Within DFT-HSE06, trigonal aluminum indium nitride (Al9In3N2) in P-3m1 is found to have a mean atomic volume of 17.5 Å³/atom.
Within DFT-HSE06, triclinic Ba8Sn3GeP8 in P1 (-0.8% biaxial strain in the (001) plane) is found to have a theoretical E_gap of 0.84 eV.
Within rev-vdW-DF2, HgBr2 in Cmc21 (at 1.5 GPa) is found to have a lowest ω_opt(Γ) (< 0 if imaginary) of 18.53 cm^-1.
tetragonal strontium rhodium manganese nitride (Sr2RhMnN) in P4/mmm was studied in DFT-r2SCAN, where its magnetic moment equals 0.90 Bohr magnetons per atom.
monoclinic C28H22O2S4 in P21/c (at 2 GPa) was studied in rVV10 (remark: without LO-TO splitting), where its highest-frequency Γ mode without LO–TO splitting equals 3174 cm^-1.
Within TASK, orthorhombic Ca3LaNP2 in Immm is found to have a conduction-band effective mass of 0.40 m0.
Within DFT-r2SCAN, antiperovskite tetramanganese nitride in Pm-3m is found to have a bulk modulus K of 113 GPa.
Within MS0, CSi5 in C222 (+4.5% biaxial strain in the (010) plane, other dimensions held) is found to have a theoretical lowest direct band-gap energy E_dir of 0.588 eV.
Within GW (G₀W₀@HSE06), rhombohedral Ag3GeF7 in R3m (+1.5% uniaxial strain along [11-20]) is found to have a theoretical E_gap of 3.95 eV.
Within PET-OMAD-S (machine-learned potential), tetragonal magnesium lithium tin sulfide (MgLi2SnS4) in I-42m is found to have a shear modulus (VRH average) of 16.35 GPa, a Hill-averaged Young's modulus of 43.13 GPa, an elastic constant C11 of 56.20 GPa, an elastic constant C12 of 38.79 GPa, an elastic constant C13 of 30.52 GPa and an elastic constant C33 of 48.54 GPa.
Within SevenNet-0 (machine-learned potential), rhombohedral intermetallic Sc3VCo4 in R-3m is found to have a lowest ω_opt(Γ) (< 0 if imaginary) of 59.04 cm^-1.
trirutile magnesium tantalate (+1.5% uniaxial strain along [110]) was studied in DFT-HSE06, where its a equals 4.760 angstrom, its c-axis lattice parameter equals 9.145 angstrom, its density equals 7.729 g/cm³, its avg. NN distance rNN equals 1.987 angstrom, its minimum distance from Ta to its nearest neighbors equals 1.962 angstrom and its distance from Ta to its farthest first-shell neighbor equals 2.010 angstrom. In experiments on unstrained MgTa2O6 (tetragonal, FeTa2O6 type, P42/mnm), a = 4.71, c = 9.2 Å.
Within DFT-HSE06, monoclinic lead zinc mercury telluride (Pb2ZnHgTe4) in P2/m (at 6 GPa) is found to have a theoretical E_gap of 0.00 eV.
orthorhombic YB2C in Pmma was studied in mBEEF, where its DOS within ~0.2 eV of EF equals 0.237 states/eV per atom.
Within SOGGA, rhombohedral Hg2Zn2S3Te in R3m (+0.5% biaxial strain in the (11-20) plane) is found to have an E_strain of 0.225 meV per atom and a direction-averaged in-plane stress σip (positive for tension) of 0.406 GPa.
Within DFT-PBEsol, monoclinic Mg2Fe2Ge2N in C2/m (+0.5% biaxial strain in the (010) plane) is found to have a DOS within ~0.2 eV of EF of 0.502 states/eV per atom.